First-principles data

Q: What does r²SCAN give for a gold dopant on a gallium site in GaZn2CaSi (I-4m2) (substituted fraction x = 1/5)?
A: The substitution energy E_sub is -0.28 eV.